{"formula": "NiCl₂(0001) (R-3m) contacted by Pd(111) (Fm-3m)", "xc": "r2SCAN+rVV10 with HSE06 band edges", "remark": "this method failed a lab check: a barrier's change between two metals on one substrate", "electron injection barrier [eV]": 1.25, "hole injection barrier [eV]": 2.98}
{"formula": "AlGaN₂(10-10) covered by Y₂Au", "xc": "r2SCAN with HSE06 band edges", "remark": "this method failed its lab check", "electron injection barrier [eV]": 1.85, "hole injection barrier [eV]": 2.33}
{"formula": "fluorine at an interfacial interstitial position in the PtSi(110)/Si(111) contact", "case": "1.3×10¹⁴ cm⁻²", "xc": "r²SCAN", "remark": "another sort of site lies lower; a nearly equal site gives another shift; an idealized interface; this method failed its lab check", "n-type Schottky barrier height [eV]": 0.41, "hole barrier height [eV]": 0.36}
{"formula": "Re(0001) coating on TiO2-ended SrTiO₃(001)", "xc": "r2SCAN+rVV10 with HSE06 band edges", "electron injection barrier [eV]": 0.29}
{"formula": "TiO₂(101) (I4₁/amd) contacted by NbN(10-11) (P-6m2)", "xc": "r2SCAN+rVV10 with HSE06 band edges", "remark": "this method failed a lab check: a barrier's change between two metals on one substrate", "electron injection barrier [eV]": 0.18, "hole injection barrier [eV]": 3.41}
{"formula": "monolayer α-In2Se3 (octahedral In down) on Ag(111)", "xc": "r2SCAN+rVV10 with HSE06 band edges", "remark": "this method failed a lab check: a barrier's change between two contacts, against spectra", "electron injection barrier [eV]": -0.519, "hole injection barrier [eV]": 2.057}
{"formula": "ZnSe(110) covered by V₃Pt", "xc": "r2SCAN with HSE06 band edges", "remark": "this method failed its lab check", "electron injection barrier [eV]": 0.98, "hole injection barrier [eV]": 1.31}
{"formula": "amorphous Ba0.7Sc0.3O1.15 on 4H-SiC", "xc": "r2SCAN with hybrid band edges", "remark": "a learned potential made the glass; this method failed a lab check: barrier for electrons", "conduction band discontinuity (Ba₀.₇Sc₀.₃O₁.₁₅ relative to 4H-SiC) [eV]": -0.02}
{"formula": "Fm-3m Pd(111) on I41/a NbO2(101)", "xc": "r2SCAN+rVV10 with HSE06 band edges", "remark": "this method failed a lab check: a barrier's change between two metals on one substrate", "electron injection barrier [eV]": 0.34, "hole injection barrier [eV]": 1.18}
{"formula": "Au(001) on TiO2(001) (anatase structure)", "xc": "r2SCAN+rVV10 with HSE06 band edges", "electron injection barrier [eV]": 0.39, "observed": "Au on TiO2 (amorphous): Schottky barrier for electrons = 0.75 eV (303 K, ideality factor 15.6, ALD film, nanostructured Au contacts, I-V)"}
{"formula": "Si₃N₄(10-10) (P6₃/m) contacted by Zr₅Si₃(10-10) (P6₃/mcm)", "xc": "r2SCAN+rVV10 with HSE06 band edges", "remark": "this method failed a lab check: a barrier's change between two metals on one substrate", "electron injection barrier [eV]": 3.10, "hole injection barrier [eV]": 2.70}
{"formula": "C in place of Si at the interface of NiSi(001) on Si(001)", "case": "1.12×10¹⁴ per cm²", "xc": "r²SCAN", "remark": "another sort of site lies lower; an idealized interface; this method failed its lab check", "n-type Schottky barrier height [eV]": 0.64, "hole barrier height [eV]": 0.14}
{"formula": "Cu₃TaS₄(100) (P-43m) contacted by RhSi(100) (P2₁3)", "xc": "r2SCAN+rVV10 with HSE06 band edges", "remark": "this method failed a lab check: a barrier's change between two metals on one substrate", "electron injection barrier [eV]": 1.17, "hole injection barrier [eV]": 1.67}
{"formula": "BeTe(100) (F-43m) contacted by Cu₃Sn(001) (Pmmn)", "xc": "r2SCAN+rVV10 with HSE06 band edges", "remark": "this method failed a lab check: a barrier's change between two metals on one substrate", "electron injection barrier [eV]": 1.75, "hole injection barrier [eV]": 0.64}
{"formula": "Lu on Ge(110)", "xc": "r2SCAN with HSE06 band edges", "electron injection barrier [eV]": 0.45, "hole injection barrier [eV]": 0.20}
{"formula": "Ti(0001) on TeO2(101) (paratellurite structure)", "xc": "r2SCAN+rVV10 with HSE06 band edges", "remark": "the interface didn't stay intact", "electron injection barrier [eV]": 1.83}
{"formula": "β-Ga₂O₃(001) covered by TiNi₂Ga", "xc": "r2SCAN with HSE06 band edges", "remark": "this method failed its lab check", "electron injection barrier [eV]": 0.05, "hole injection barrier [eV]": 4.14}
{"formula": "monolayer MoSi2N4 on Nb2CS2", "xc": "r2SCAN+rVV10 with HSE06 band edges", "remark": "this method failed a lab check: a barrier's change between two contacts, against spectra", "electron injection barrier [eV]": 1.916, "hole injection barrier [eV]": 0.461}
{"formula": "AlN(000-1) covered by ZrNi₂Si₂", "xc": "r2SCAN with HSE06 band edges", "remark": "this method failed its lab check", "electron injection barrier [eV]": 2.26, "hole injection barrier [eV]": 3.35}
{"formula": "ZnO(0001) covered by TiS", "xc": "r2SCAN with HSE06 band edges", "remark": "this method failed its lab check", "electron injection barrier [eV]": -0.74, "hole injection barrier [eV]": 3.24}
{"formula": "Si(110) covered by LaIr₂", "xc": "r2SCAN with HSE06 band edges", "remark": "this method failed its lab check", "electron injection barrier [eV]": 0.46, "hole injection barrier [eV]": 0.66}
{"formula": "Ba₃As₁₄(010) (P2₁/c) contacted by NbAu₂(11-20) (P6/mmm)", "xc": "r2SCAN+rVV10 with HSE06 band edges", "remark": "this method failed a lab check: a barrier's change between two metals on one substrate", "electron injection barrier [eV]": 1.15, "hole injection barrier [eV]": 0.61}
{"formula": "Ca on AlGaN2(0001)", "xc": "r2SCAN with HSE06 band edges", "remark": "this method failed its lab check", "electron injection barrier [eV]": -0.19, "hole injection barrier [eV]": 4.38}
{"formula": "ZnSnF₆(01-12) (R-3) contacted by La(0001) (P6₃/mmc)", "xc": "r2SCAN+rVV10 with HSE06 band edges", "remark": "this method failed a lab check: a barrier's change between two metals on one substrate", "electron injection barrier [eV]": 0.16, "hole injection barrier [eV]": 6.16}
{"formula": "RuAs₂(010) (Pnnm) contacted by TaSb₂(10-1) (C2/m)", "xc": "r2SCAN+rVV10 with HSE06 band edges", "remark": "this method failed a lab check: a barrier's change between two metals on one substrate", "electron injection barrier [eV]": 0.05, "hole injection barrier [eV]": 0.95}
{"formula": "GeTe(111) (Fm-3m) contacted by Pt(111) (Fm-3m)", "xc": "r2SCAN+rVV10 with HSE06 band edges", "remark": "this method failed a lab check: a barrier's change between two metals on one substrate", "electron injection barrier [eV]": 0.33, "hole injection barrier [eV]": -0.05}
{"formula": "(101)-oriented NiSi contact on (111)-oriented silicon, with indium substituted for silicon at the interface", "case": "1.95×10¹⁴ cm⁻²", "xc": "r²SCAN", "remark": "an idealized interface; this method failed its lab check", "n-type Schottky barrier height [eV]": 0.49, "hole barrier height [eV]": 0.29}
{"formula": "Ge(100) covered by La₃Sn₇", "xc": "r2SCAN with HSE06 band edges", "remark": "this method failed its lab check", "electron injection barrier [eV]": 0.35, "hole injection barrier [eV]": 0.31}
{"formula": "HfSiO₄/InAs heterojunction", "xc": "r2SCAN with hybrid band edges", "remark": "a learned potential made the glass; this method failed its lab check", "conduction band discontinuity (HfSiO₄ relative to InAs) [eV]": 4.222, "valence band discontinuity (barrier for holes) [eV]": 3.103}
{"formula": "Al₀.₅Ge₀.₅O₁.₂₇N₀.₃₂/GaN heterojunction", "xc": "r2SCAN with hybrid band edges", "remark": "a learned potential made the glass; this method failed a lab check: barrier for electrons", "conduction band discontinuity (Al₀.₅Ge₀.₅O₁.₂₇N₀.₃₂ relative to GaN) [eV]": 1.236}
{"formula": "Si(100) covered by Ti₅Si₃, with segregated Au", "xc": "r2SCAN with HSE06 band edges", "remark": "this method failed its lab check", "electron injection barrier [eV]": 0.39, "hole injection barrier [eV]": 0.73}
{"formula": "Sr₂Ge(100) (Pnma) contacted by TiW(100) (Fd-3m) [bcc (100)]", "xc": "r2SCAN+rVV10 with HSE06 band edges", "remark": "this method failed a lab check: a barrier's change between two metals on one substrate", "electron injection barrier [eV]": 0.21, "hole injection barrier [eV]": 0.57}